{"formula": "indium(II) telluride (InTe)", "sg": "P4/m, no. 83", "experiment": "InTe (I4/mcm): formation enthalpy = -17.2 kcal/mol (298 K)", "xc": "r2SCAN+rVV10", "ΔE_f [eV/atom]": -0.31}